First-principles data

With r²SCAN+D3(BJ), we obtain for Cs3RbTe2 (P-4m2) (-0.75% equibiaxial strain in (001)) a minimum optical phonon frequency ω_min at the Γ point (imaginary modes negative) of 36.39 cm^-1, an orientationally averaged electronic relative permittivity ε_r,∞ of 3.312, a directionally averaged long-wavelength refractive index of 1.820 and a birefringence (n_e − n_o) of 0.004.
Calculations on cubic Mg2Ge with r²SCAN yield a minimum optical phonon frequency ω_min at the Γ point (imaginary modes negative) of 220.2 cm^-1.
With GGA-PBEsol, we obtain for CaAuCd3 (I4mm) a minimum optical phonon frequency ω_min at the Γ point (imaginary modes negative) of 63.01 cm^-1.
Calculations on CuAlSTe (Cc) (+3% (001) biaxial strain, out-of-plane dimension fixed) with r²SCAN yield a minimum optical phonon frequency ω_min at the Γ point (imaginary modes negative) of 69.52 cm^-1, an orientationally averaged electronic relative permittivity ε_r,∞ of 7.433 and a directionally averaged long-wavelength refractive index of 2.726.
With r²SCAN, we obtain for Ti2GeC MAX phase a minimum optical phonon frequency ω_min at the Γ point (imaginary modes negative) of 97.60 cm^-1.
Calculations on Co3Ag2Al (C2/m) with PET-OMat-S (machine-learned potential) yield a minimum optical phonon frequency ω_min at the Γ point (imaginary modes negative) of 85.69 cm^-1.
With r²SCAN, we obtain for K2CaCdSb2 (P-4m2) (+2.4% strain along [100], no Poisson relaxation) a minimum optical phonon frequency ω_min at the Γ point (imaginary modes negative) of 70.09 cm^-1.
Calculations on Sr3Lu2Ag2O5Se2 (I4/mmm) with r²SCAN+D3(BJ) yield a minimum optical phonon frequency ω_min at the Γ point (imaginary modes negative) of -86.81 cm^-1, an orientationally averaged electronic relative permittivity ε_r,∞ of 5.188 and a directionally averaged long-wavelength refractive index of 2.278.
With GFN1-xTB (tight binding), we obtain for r-BN (R3m) a minimum optical phonon frequency ω_min at the Γ point (imaginary modes negative) of 635.3 cm^-1.
Calculations on K3Mg2BiO6 (C2/m) with MACE-MPA-0 (machine-learned potential) yield a minimum optical phonon frequency ω_min at the Γ point (imaginary modes negative) of 99.61 cm^-1.
With GGA-PBEsol, we obtain for AgCuHgGeSe4 (I-4) a minimum optical phonon frequency ω_min at the Γ point (imaginary modes negative) of 25.06 cm^-1, an average κ_L at room temperature of 0.994 W/(m·K), a lattice thermal conductivity in the c direction at room temperature of 0.916 W/(m·K) and an orientation-averaged phonon thermal conductivity at room temperature for isotopically pure material of 0.999 W/(m·K).
With GGA-PBEsol, we obtain for YNaO2 (R-3m) (lattice fixed to that of YCuO2) a minimum optical phonon frequency ω_min at the Γ point (imaginary modes negative) of -190.1 cm^-1, an orientationally averaged electronic relative permittivity ε_r,∞ of 3.918, a directionally averaged long-wavelength refractive index of 1.979 and a birefringence (n_e − n_o) of -0.297.